With r²SCAN+rVV10, we obtain for CdGaAlTeS3 (P1) a zz component of the Al electric-field-gradient tensor in its principal axis system of 0.68 ×10²¹ V/m², an asymmetry parameter of the electric field gradient at Al of 0.09, an unsigned quadrupole coupling constant (QCC) of Al of 2.43 MHz, a highest Al NQR frequency of 0.727 MHz, a zz component of the Te electric-field-gradient tensor in its principal axis system of -22.3 ×10²¹ V/m² and an asymmetry parameter of the electric field gradient at Te of 0.80.
Calculations on Sc4ZnGa3 (Pmm2) with r²SCAN yield a zz component of the Zn electric-field-gradient tensor in its principal axis system of 4.26 ×10²¹ V/m², an asymmetry parameter of the electric field gradient at Zn of 0.36, an unsigned quadrupole coupling constant (QCC) of Zn of 12.6 MHz and a highest Zn NQR frequency of 3.68 MHz.
Calculations on RbZnUTe3 (P21/m) with r²SCAN+rVV10 yield a zz component of the Rb electric-field-gradient tensor in its principal axis system of -1.54 ×10²¹ V/m², an asymmetry parameter of the electric field gradient at Rb of 0.89, an unsigned quadrupole coupling constant (QCC) of Rb of 4.97 MHz, a highest Rb NQR frequency of 2.80 MHz, a zz component of the Zn electric-field-gradient tensor in its principal axis system of -1.86 ×10²¹ V/m² and an asymmetry parameter of the electric field gradient at Zn of 0.06.
With r²SCAN+rVV10, we obtain for Tl3PaU3Te8 (R-3m) a zz component of the Tl electric-field-gradient tensor in its principal axis system of -2.12 ×10²¹ V/m² and an asymmetry parameter of the electric field gradient at Tl of 0.46.
Calculations on YScMgRu (P4mm) with r²SCAN yield a zz component of the Y electric-field-gradient tensor in its principal axis system of -0.82 ×10²¹ V/m², an asymmetry parameter of the electric field gradient at Y of 0.00, a zz component of the Sc electric-field-gradient tensor in its principal axis system of 1.93 ×10²¹ V/m², an asymmetry parameter of the electric field gradient at Sc of 0.00, an unsigned quadrupole coupling constant (QCC) of Sc of 10.3 MHz and a highest Sc NQR frequency of 2.20 MHz.
Calculations on Sn3As4 (P-43m) with r²SCAN+rVV10 yield a zz component of the Sn electric-field-gradient tensor in its principal axis system of 1.58 ×10²¹ V/m², an asymmetry parameter of the electric field gradient at Sn of 0.00, a zz component of the As electric-field-gradient tensor in its principal axis system of -4.77 ×10²¹ V/m², an asymmetry parameter of the electric field gradient at As of 0.00, an unsigned quadrupole coupling constant (QCC) of As of 35.9 MHz and a highest As NQR frequency of 17.9 MHz.
Calculations on Na3OI (Pm-3m) with r²SCAN yield a zz component of the Na electric-field-gradient tensor in its principal axis system of -3.92 ×10²¹ V/m², an asymmetry parameter of the electric field gradient at Na of 0.00, an unsigned quadrupole coupling constant (QCC) of Na of 9.85 MHz, a highest Na NQR frequency of 4.93 MHz, a zz component of the O electric-field-gradient tensor in its principal axis system of 0.00 ×10²¹ V/m² and a zz component of the I electric-field-gradient tensor in its principal axis system of 0.00 ×10²¹ V/m².
Calculations on TiTaBi (P4/nmm) with r²SCAN+rVV10 yield a zz component of the Ti electric-field-gradient tensor in its principal axis system of 0.89 ×10²¹ V/m², an asymmetry parameter of the electric field gradient at Ti of 0.00, an unsigned quadrupole coupling constant (QCC) of Ti of 5.31 MHz, a highest Ti NQR frequency of 1.14 MHz, a zz component of the Ta electric-field-gradient tensor in its principal axis system of 15.7 ×10²¹ V/m² and an asymmetry parameter of the electric field gradient at Ta of 0.00.
With r²SCAN, we obtain for YRuCu (Imma) a zz component of the Y electric-field-gradient tensor in its principal axis system of -1.98 ×10²¹ V/m², an asymmetry parameter of the electric field gradient at Y of 0.31, a zz component of the Ru electric-field-gradient tensor in its principal axis system of -4.53 ×10²¹ V/m², an asymmetry parameter of the electric field gradient at Ru of 0.38, an unsigned quadrupole coupling constant (QCC) of Ru of 50.4 MHz and a highest Ru NQR frequency of 14.7 MHz.
Calculations on TaS2Br (Cmcm) with r²SCAN+rVV10 yield a zz component of the Ta electric-field-gradient tensor in its principal axis system of -21.5 ×10²¹ V/m², an asymmetry parameter of the electric field gradient at Ta of 0.91, an unsigned quadrupole coupling constant (QCC) of Ta of 1649 MHz, a highest Ta NQR frequency of 322 MHz, a zz component of the S electric-field-gradient tensor in its principal axis system of -3.14 ×10²¹ V/m² and an asymmetry parameter of the electric field gradient at S of 0.66.
Calculations on NaTl2PS4 (I-42m) with r²SCAN+rVV10 yield a zz component of the Na electric-field-gradient tensor in its principal axis system of -1.29 ×10²¹ V/m², an asymmetry parameter of the electric field gradient at Na of 0.00, an unsigned quadrupole coupling constant (QCC) of Na of 3.25 MHz, a highest Na NQR frequency of 1.62 MHz, a zz component of the Tl electric-field-gradient tensor in its principal axis system of -14.5 ×10²¹ V/m² and an asymmetry parameter of the electric field gradient at Tl of 0.16.
With r²SCAN, we obtain for ScNi6In6 (Immm) a zz component of the Sc electric-field-gradient tensor in its principal axis system of -1.23 ×10²¹ V/m², an asymmetry parameter of the electric field gradient at Sc of 0.06, an unsigned quadrupole coupling constant (QCC) of Sc of 6.54 MHz and a highest Sc NQR frequency of 1.40 MHz.
With r²SCAN, we obtain for CeCoAl (C2/m) a zz component of the Co electric-field-gradient tensor in its principal axis system of 17.4 ×10²¹ V/m², an asymmetry parameter of the electric field gradient at Co of 0.05, an unsigned quadrupole coupling constant (QCC) of Co of 177 MHz, a highest Co NQR frequency of 37.9 MHz, a zz component of the Al electric-field-gradient tensor in its principal axis system of 2.01 ×10²¹ V/m² and an asymmetry parameter of the electric field gradient at Al of 0.82.
Calculations on CrRh3Ga2 (Cmmm) with r²SCAN yield a zz component of the Cr electric-field-gradient tensor in its principal axis system of -1.45 ×10²¹ V/m², an asymmetry parameter of the electric field gradient at Cr of 0.65, an unsigned quadrupole coupling constant (QCC) of Cr of 5.24 MHz and a highest Cr NQR frequency of 2.80 MHz.
With r²SCAN+rVV10, we obtain for YSe2S (Cmcm) a zz component of the Y electric-field-gradient tensor in its principal axis system of 1.36 ×10²¹ V/m², an asymmetry parameter of the electric field gradient at Y of 0.00, a zz component of the S electric-field-gradient tensor in its principal axis system of -2.81 ×10²¹ V/m², an asymmetry parameter of the electric field gradient at S of 0.03, an unsigned quadrupole coupling constant (QCC) of S of 4.72 MHz and a highest S NQR frequency of 2.36 MHz.
Calculations on TlSrPO4 (P21/m) with r²SCAN+rVV10 yield a zz component of the Tl electric-field-gradient tensor in its principal axis system of 15.2 ×10²¹ V/m², an asymmetry parameter of the electric field gradient at Tl of 0.20, a zz component of the Sr electric-field-gradient tensor in its principal axis system of -6.32 ×10²¹ V/m², an asymmetry parameter of the electric field gradient at Sr of 0.21, an unsigned quadrupole coupling constant (QCC) of Sr of 46.6 MHz and a highest Sr NQR frequency of 7.74 MHz.